Simulation summary

Within PBE, AlGa3BAs5 (R3m) (remark: doubtful: the cell and its end members may not have kept one structure) is found to have a mixing energy relative to Ga4BAs5 and Al4BAs5 in the R3m structure of 6.385 meV per atom.